Q: What does RPBE give for the (010) surface of Cd2ZnTe3 (space group Imm2) (6.7 Å film)?
A: The surface formation energy is 0.20 J/m².